DFT results

According to PET-OMAD-S+D3(BJ) (machine-learned potential), trigonal InGaAlP$_{3}$ (space group P3m1) (remark: without LO-TO splitting) has a highest optical phonon frequency at Γ of 443 cm⁻¹.